We ran r2SCAN+rVV10 on Zn4Sn4Te3Se5 in Cmm2 (25% unlike-species pairs, Cmm2 ordering) (remark: doubtful: a label or description may not fit the structure that was computed) and found that its energy relative to the Cmm2 order with 58% unlike pairs is 4.230 meV/atom.